Computed values

Task: estimate the r²SCAN result for an O atom (bonded to 2 In and 2 Zn; 3.82 Å from the defect) at interstitial H (charge +1; as a hydroxyl; nearest metals Zn at 2.4 Å, Zn at 2.5 Å, Zn at 2.6 Å, In at 2.7 Å and Zn at 2.9 Å) in glassy InGaZnO₄ (remark: not checked against measurements; a learned potential made the glass; includes a lasting rearrangement of the glass; without the cell's charged background, about 0.2 eV higher per unit of positive charge; with the core hole its sign may differ).
Answer: initial-state O 1s core-level shift (CLS) from the mean O binding energy in the defect-free film -0.29 eV and ΔEB(O 1s, initial state) with respect to the same site in the defect-free cell -0.44 eV

Task: estimate the ωB97M-V/SMD//B3LYP-D4 with no outer waters result for Ru(HO₂)(H₂O)₅²⁺ (aq) (octahedral, doublet, ligand bound by 1 O, protonated at O; ligand, in any protonation state: peroxide).
Answer: HOMO level -9.704 eV, orbital energy of the possibly diffuse LUMO -0.930 eV, gas-to-solution transfer energy (continuum solvent model) -957.6 kJ/mol and electric dipole moment with respect to the center of mass 7.72 D

Task: estimate the DD-PBE0 result for F on O's site in amorphous In-Ga oxide (In:Ga = 1:5) (at an O site originally bonded to Ga at 1.85 Å, Ga at 1.85 Å, Ga at 1.89 Å) (remark: a learned potential made the glass; not checked against measurements; one site in one model).
Answer: reaction energy ΔE for V_O (charge 0) + ½F₂ → filled site (charge +1) with EF at the conduction band minimum (negative if favourable) -3.65 eV and reaction energy ΔE for V_O (charge +2) + ½F₂ → filled site (charge +1) with EF at the conduction band minimum (negative if favourable) -5.35 eV

Q: What does r2SCAN+rVV10 give for perovskite SrTiO₃ with 1 Ti replaced by Hf in a supercell of 4 formula units ((110) film at 0% biaxial strain, space group P1, pseudocubic axes a ≤ b) (remark: not checked against measurements; for one orientation of the dopants; the cell is polar, so this may be a frozen ferroelectric's response; omits the quantum motion that keeps real SrTiO3 non-polar; includes local shifts around the defects)?
A: The formal-charge ionic polarization is 11.2 μC/cm².